1. bare, unpassivated (-111) surface of the monoclinic polymorph of HfO2, Cl atom (bonded to Cl, and to Hf of the surface) of intact adsorbed Cl2, coverage 0.76 per nm²: HSE06 ΔSCF on r2SCAN+rVV10 geometries (remark: not checked against measurements; at best metastable, as a reacted form is lower; less sure, as electrons probably drifted into a level that the hole pulls down) core-level Cl 2p3/2 binding-energy shift (relative to Cl bonded to Cl in gaseous Cl2) -1.19 eV